Calculated properties

Within r2SCAN, Au8In2Sb (C2/m) is found to have an average atomic basin volume of gold from Bader analysis of 20.9 Å³, an average atomic basin volume of indium from Bader analysis of 16.9 Å³ and an average atomic basin volume of antimony from Bader analysis of 21.3 Å³.

Within r²SCAN+rVV10 shifted to the HSE06 gap, C6H7Br2NO (P21/c) is found to have a static refractive index n(0) of 1.69, an ε∞ of 2.85, an optical constant n at 589 nm of 1.71, an optical anisotropy Δn in the long-wavelength limit of 0.164, an optical birefringence at 589 nm of 0.176 and an Abbe value of 44.

Within r²SCAN+U+rVV10, Rb3LiCo2Br8 (P-3m1) is found to have a largest sphere-integrated spin magnetisation of 2.58 μB.

CaIn3Sn (Cmcm) was studied in r2SCAN, where its hyperbolic spectral bandwidth Δ(ħω) equals 0.00 eV and its absorptive part ε2 of the interband dielectric function averaged from 800 to 2500 nm equals 60.

FePdRh (I4mm) was studied in r2SCAN, where its magnetization equals 1.24 T and its spin polarization of the density of states at the Fermi level equals -38 %.

Au2LaPdZn2 (Cmmm) was studied in r2SCAN, where its density of states at the Fermi level equals 0.51 per eV per atom.

Within r²SCAN+rVV10, C12H16Cl2O3S (P-1) is found to have a C–H nearest-neighbor distance of 1.08 angstrom, a NN C–C separation of 1.38 angstrom, an O–S nearest-neighbor distance of 1.43 angstrom, a C–O nearest-neighbor distance of 1.47 angstrom and a C–Cl nearest-neighbor distance of 1.81 angstrom.

Ga3In3Sn (R-3) was studied in r2SCAN, where its plasma energy equals 6.24 eV, its rms electron group velocity at EF equals 10.0 ×10⁵ m/s, its product of electrical resistivity ρ and carrier mean free path λ equals 13.5 ×10⁻¹⁶ Ω m², its minimum plasma frequency equals 5.45 eV, its max. plasma freq. equals 6.59 eV and its ρλ product along the best axis equals 12.3 ×10⁻¹⁶ Ω m².

Within r2SCAN, CuPbYb (P63/mmc) is found to have a ⟨q_Bader⟩(Yb) of 1.38 e, a ⟨q_Bader⟩(Cu) of -0.45 e and a ⟨q_Bader⟩(Pb) of -0.93 e.

Within r2SCAN, MgGa2 (P63/mmc) is found to have a compression modulus of 61 GPa.

CaPuGe2O7 (C2) was studied in r²SCAN+U, where its magnetization equals 0.29 T.

La2MgAu4Sn3 (P-4m2) was studied in r2SCAN, where its number of 5d electrons per lanthanum atom in filled states equals 2.2, its occupied La 5d band centre relative to EF equals -2.19 eV, its number of 4f electrons per lanthanum atom in filled states equals 0.2, its occupied La 4f band centre relative to EF equals -1.65 eV, its number of 5d electrons per gold atom in filled states equals 9.6 and its occupied Au 5d band centre relative to EF equals -5.10 eV.